First-principles data

| Crystal | Space group | System | Method | Result |
|---|---|---|---|---|
| ilmenite NiTiO₃ | - | Ti-site Au, substitution level 1/8 | HSE | calculated gap between filled and empty levels 0.985 eV; net spin moment of the cell 15 μB; largest spin moment on one atom 1.719 μB |
| Sr₆TeS₄Se | #12 | - | BEEF-vdW | hole mass (harmonic mean over directions) 0.545 m_e |